Simulation summary

Q: What does PBEsol give for tetragonal ZrInN2 (P4/nmm) (SL with (m, n) = (2, 2))?
A: The electrical resistivity at 300 K is 26.9 uOhm cm.

Q: What does r2SCAN give for cubic InPd (Pm-3m)?
A: The electrical resistivity at 300 K is 10.6 uOhm cm.